Computed values

r2SCAN (on a learned potential's structures, which DFT didn't relax again where its forces were small, with any size correction from that potential's own relaxations) gives Na2SiO3 (space group Cmc21) (ion: Na, by: vacancy, directions: 1) a migration barrier for Na by vacancies along the easiest path of 0.27 eV.